Calculated properties

Task: estimate the r2SCAN+rVV10 result for rhombohedral Sr₃Al₂O₆ (tristrontium aluminate) (space group R3̄).
Answer: crystallographic density D_x 4.09 g/cm³, energy relative to competing phases 34 meV atom⁻¹ and cohesive energy 5.99 eV/atom